## trigonal Te(10-10) on a monoclinic Ga2O3(100) substrate
r2SCAN+rVV10 results
ideal work of separation (W_sep): 0.322 J/m²
closest atomic contact across the interface: 3.13 angstrom
interfacial dipole: 0.125 eV

## fcc Al(111) on a trigonal CaMg2Sb2(0001) substrate
r2SCAN+rVV10 results
remark: this method failed a lab check: work of separation
ideal work of separation (W_sep): 0.809 J/m²

## ferroelectric orthorhombic ZrO2(110)/orthorhombic MgTe2O5(001) interface
r2SCAN+rVV10 with HSE06 band edges results
valence-band edge of ZrO2 above that of MgTe2O5: -2.11 eV
conduction-band edge of ZrO2 above that of MgTe2O5: 0.116 eV

## Au3Hf/HfO2 stack
r2SCAN results
remark: a learned potential made the glass
work function of the separated electrode: 4.04 eV
ideal work of separation with unrelaxed surfaces: 2.44 J/m²